When a surface Si atom (bonded to 3 Si, and to Cl of the adsorbate; 1.5 Å below the adsorbate-free surface's top heavy atom) beside reacted HfCl4 (split into Cl3FHf (with F from the slab, on F) and Cl (on Si)) on dimerized Si(100) (2×1) with a monolayer of F, one on each dimer atom (surface coverage 0.85 nm⁻²) is calculated with HSE06 ΔSCF on r2SCAN+rVV10 geometries (remark: its lab check passed, but had no case like this; other products may be lower), the Si 2p3/2 XPS binding energy referred to the vacuum level of the surface before adsorption and calibrated to a single measured peak is 106.53 eV and the XPS chemical shift of Si 2p3/2 from the substrate component is 0.81 eV. When the gas-phase reaction Al(CH3CH(CH3)O)(CH3)2 + Si(OH)(OSiH3)3 → Al(OSi(OSiH3)3)(CH3CH(CH3)O)(CH3) + CH4 (second reactant: a molecular model of a lone silanol; surface modeled: silica) is calculated with ωB97M-V//ωB97X-D3(BJ) (remark: not checked against measurements; the new group bends back onto the metal, which a surface may not allow), the enthalpy change of the reaction at 298 K is -181.2 kJ mol⁻¹, the ΔG_rxn (100 °C, 1 bar) is -137.4 kJ mol⁻¹, the ΔG_rxn (200 °C, 1 bar) is -126.4 kJ mol⁻¹, the ΔG_rxn (300 °C, 1 bar) is -115.3 kJ mol⁻¹ and the ΔG_rxn (400 °C, 1 bar) is -104.3 kJ mol⁻¹. We ran ωB97X-D3(BJ) on gaseous CCl4 (name: carbon tetrachloride) and found that its distance from the carbon centre to a ligand chlorine atom is 1.760 Å, its minimum bond angle θ(Cl–C–Cl) is 109 deg and its largest chlorine–carbon–chlorine bond angle is 110 deg. When V_O in TaN(001)/a-Al2O3/TaN(001) with 4.8 additional O/nm² (site coordinated to 1 Al and 1 Ta, 2.0 Å from the electrode's surface plane at interface 2, 8.0×10¹³ cm⁻²) is calculated with GGA-PBEsol (remark: one site in one model; only metastable here), the number of electrons the electrode gains from the defect, from Bader analysis is 0.64. We ran HSE06 on r2SCAN geometries on a Ga atom (with a share of the trapped electrons; neighbours O at 1.84, 1.87 and 1.87 Å; nearest metal Ga at 2.44 Å; 1.49 Å from the defect) at an O vacancy (charge 0; the missing O was bonded to 3 Ga; nearest metals Ga at 1.5 Å, Ga at 1.6 Å, Ga at 2.2 Å, Ga at 3.4 Å and Ga at 3.7 Å) in amorphous gallium zinc oxide with an atomic Ga:Zn ratio of 5:1 (remark: such values missed their lab check; a learned potential made the glass) and found that its ⁷¹Ga quadrupole coupling constant (C_Q) is 14.0 MHz and its quadrupolar asymmetry parameter ηQ is 0.58. When the gas-phase dissociation Cu(NMe2) → Cu + NMe2 is calculated with PBE0-D3(BJ)//ωB97X-D3(BJ) (remark: not checked against measurements), the ΔE_diss(0 K) is 1.70 eV. When the complexation reaction [WO2(C2H4NO2)(OH)(H2O)] + C2H5NO2 ⇌ [WO2(C2H4NO2)(C2H5NO2)(OH)] + H2O in aqueous medium (ligand, in any protonation state: glycinate) is calculated with PBE0-D3(BJ)/SMD//B3LYP-D4 with 12 explicit outer waters (remark: not checked against measurements, and ωB97M-V/SMD's mean absolute error on binding constants is 1.8 log units), the logarithm of the equilibrium constant (log_10 K) at 25 °C is -1.8. When the etch step (*N)2(*NH)Si(NH2) + HF(g) → (*N)(*NH)SiF(NH2) + *NH (HF breaking the Si-N back bond (to *N), with a neighbouring group of the surface as the proton's relay) on β-Si3N4(0001) with 6.0 NH2 and 6.0 NH per nm² (1.50 nm² cell) is calculated with rev-vdW-DF2//r2SCAN+rVV10 (remark: not checked against measurements), the binding energy of the reactant on the surface before reaction (negative if bound) is -0.71 eV. When an In atom (bonded to 5 O; 3.27 Å from the defect) at an O vacancy (charge +2; the missing O was bonded to 2 In and 1 Ga; nearest metals In at 2.4 Å, In at 2.5 Å, Ga at 2.9 Å, Ga at 3.0 Å and Zn at 3.1 Å) in InGaZnO4 in a low-density amorphous state at 5.53 g/cm³ is calculated with LAK on r2SCAN geometries (remark: such values missed their lab check, which had only other elements; a learned potential made the glass), the C_Q(¹¹⁵In) is -76 MHz. When wurtzite AlN with Sc on 16.7% of the cation sites ((0001) film at +2% biaxial strain, one quasi-random Al40Sc8N48 cell, single domain) is calculated with r2SCAN+rVV10 (remark: not checked against measurements), the piezoelectric coefficient e33 is 2.57 C/m², the piezoelectric coefficient e31 is -0.61 C/m², the piezoelectric coefficient e15 is -0.15 C/m² and the piezoelectric stress constant e31,f of a clamped thin film is -1.95 C/m². When perovskite SrTiO3 with 5 Hf for Ti in 8 formula units (one quasi-random cell, stress-free, space group P1, pseudocubic axes a ≤ b ≤ c) is calculated with r2SCAN+rVV10 (remark: not checked against measurements), the a-axis lattice constant is 4.008 Å, the b-axis length is 4.015 Å, the lattice constant c is 4.018 Å, the volume per f.u. is 64.65 Å^3, the mean angle subtended at a shared anion by adjacent octahedral cations is 162.7 deg and the maximum deviation of the cell angles from 90° is 0.1 deg. When an In atom (neighbours O at 2.10, 2.11, 2.11, 2.12 and 2.20 Å; nearest metal Zn at 3.00 Å; 5.31 Å from the defect) at an O vacancy holding one H (charge 0; as H on metal; the missing O was bonded to 3 Zn; nearest metals Zn at 1.6 Å, Zn at 1.7 Å, Zn at 2.8 Å, Zn at 3.1 Å and In at 3.2 Å) in amorphous indium zinc oxide with an atomic In:Zn ratio of 1:2 is calculated with LAK on r2SCAN geometries (remark: a learned potential made the glass; this form is never the stable one in HSE06), the site-projected s spin magnetisation (PAW sphere) is 0.001 electrons, the np↑ − np↓ within the atomic PAW sphere is 0.000 electrons and the nd↑ − nd↓ in the atom's PAW sphere is 0.000 electrons.